Simulation summary

When a neutral carbon-site vacancy in LiPr$_2$(CN$_2$)$_2$F$_3$ (C2/c) (carbon-rich environment) is calculated with r2SCAN, the E$_f$ (unrelaxed) is 8.30 eV and the change in the non-4f part of the net moment is 2 μB. We ran r2SCAN on a dilute solid solution of magnesium in Ba$_2$Mn$_3$Sb$_2$O$_2$ (I4/mmm) (remark: it replaces Mn; with a chemical potential of -0.07 eV for the replaced atom) and found that its impurity solution energy relative to its pure element is -1.52 eV. When Pt vacancy in PtN2S2 (C2/m) is calculated with r²SCAN+rVV10 with HSE06 band edges (remark: further charges may be stable), the ZPL energy for electron capture by the +1 charge state is 1.81 eV, the lattice reorganization energy λ (e⁻ capture, initial q = +1) is 0.04 eV, the E$_{em}$ (radiative e⁻ capture, initial charge +1) is 1.77 eV and the spectral width of the emission at T = 300 K (e⁻ capture, initial q = +1) is 0.11 eV. We ran r²SCAN with HSE06 band edges on zinc-site lithium in ZnWO$_3$F$_2$ (Cmcm) (remark: further charges may be stable) and found that its spectral width of the emission at T = 300 K (e⁻ capture, initial q = 0) is 0.83 eV.